First-principles data

intermediate in the aqueous cleavage of the Si-C bond of SiF3-CH3 (a cluster model of a low-k organosilicate) by H3PO4, 3 further explicit waters, etchant at 1 mol/L, associative path; at this point: adduct
functional: ωB97M-V/SMD//B3LYP-D4
Wiberg bond index of the Si–C bond to the leaving group: 0.80
charge of the central Si in Knizia's intrinsic atomic orbital scheme: 1.91 e
IAO charge on the leaving C: -0.94 e
Wiberg bond order (WBO) of the new silicon–oxygen bond: 0.61

transition state in the aqueous cleavage of the Si-C bond of Si(CH3)2(OH)-CH3 (a cluster model of a low-k organosilicate) by HF2⁻, 3 further explicit waters, etchant at 1 mol/L, direct path with no adduct; at this point: Si-F forms, Si-C breaks and H transfer
functional: ωB97M-V/SMD//B3LYP-D4
Wiberg bond index of the Si–C bond to the leaving group: 0.39
charge of the central Si in Knizia's intrinsic atomic orbital scheme: 1.64 e
IAO charge on the leaving C: -0.93 e
Wiberg bond index (WBI) for the incipient Si–F bond: 0.42

second transition state in the aqueous cleavage of the Si-C bond of SiF3-CH3 (a cluster model of a low-k organosilicate) by HF2⁻, 2 further explicit waters, etchant at 1 mol/L, associative path; at this point: Si-F forms and H transfer
functional: ωB97M-V/SMD//B3LYP-D4
Wiberg bond index of the Si–C bond to the leaving group: 0.72
charge of the central Si in Knizia's intrinsic atomic orbital scheme: 1.91 e
IAO charge on the leaving C: -0.94 e
Wiberg bond index (WBI) for the incipient Si–F bond: 0.27

first intermediate in the aqueous cleavage of the Si-C bond of SiF3-CH2SiH3 (a cluster model of SiC or SiCO) by water, 3 further explicit waters, in pure water, associative path; at this point: adduct
functional: ωB97M-V/SMD//B3LYP-D4
Wiberg bond index of the Si–C bond to the leaving group: 0.76
charge of the central Si in Knizia's intrinsic atomic orbital scheme: 1.94 e
IAO charge on the leaving C: -1.14 e
Wiberg bond order (WBO) of the new silicon–oxygen bond: 0.55

third transition state in the aqueous cleavage of the Si-C bond of SiF3-CH3 (a cluster model of a low-k organosilicate) by water (helped by ethylenediamine), 3 further explicit waters, etchant at 1 mol/L, associative path; at this point: Si-C breaks and H transfer
functional: ωB97M-V/SMD//B3LYP-D4
Wiberg bond index of the Si–C bond to the leaving group: 0.26
charge of the central Si in Knizia's intrinsic atomic orbital scheme: 1.92 e
IAO charge on the leaving C: -0.95 e

second transition state in the aqueous oxidation of the Si-C bond of Si(OH)3-CH3 (a cluster model of a low-k organosilicate) by H2SO5, 3 further explicit waters, etchant at 1 mol/L, its parts already together, multistep oxidation; at this point: C-O forms, Si-C breaks, O-O breaks and 2 H transfers
functional: ωB97M-V/SMD//B3LYP-D4
remark: probably too high, as this functional overestimates saddles with a long O-O bond
Wiberg bond index of the Si–C bond to the leaving group: 0.52
charge of the central Si in Knizia's intrinsic atomic orbital scheme: 1.82 e
IAO charge on the leaving C: -0.81 e

first transition state in the aqueous oxidation of the Si-C bond of Si(OH)3-CH3 (a cluster model of a low-k organosilicate) by HO2⁻, 3 further explicit waters, etchant at 1 mol/L, multistep oxidation; at this point: Si-O forms
functional: ωB97M-V/SMD//B3LYP-D4
Wiberg bond index of the Si–C bond to the leaving group: 0.77
charge of the central Si in Knizia's intrinsic atomic orbital scheme: 1.79 e
IAO charge on the leaving C: -0.93 e
Wiberg bond index (WBI) for the incipient Si–O bond: 0.21

second intermediate in the aqueous cleavage of the Si-C bond of SiF3-CH2SiH3 (a cluster model of SiC or SiCO) by water, 3 further explicit waters, in pure water, associative path; at this point: adduct
functional: ωB97M-V/SMD//B3LYP-D4
Wiberg bond index of the Si–C bond to the leaving group: 0.75
charge of the central Si in Knizia's intrinsic atomic orbital scheme: 1.92 e
IAO charge on the leaving C: -1.13 e
Wiberg bond order (WBO) of the new silicon–oxygen bond: 0.65